crystal	system	functional	p contribution to the site's PAW-sphere spin magnetisation [electrons]
sapphire (aluminum(III) oxide)	Sc_Al defect, charge -1, spin 1/2, about C1 symmetry, nucleus: O with 3 Al at 1.81 to 1.95 Å and 1 Sc at 2.19 Å, 2.19 Å from the atom with the most spin, the 2nd highest in isotropic coupling's size of 3 such	HSE06	0.003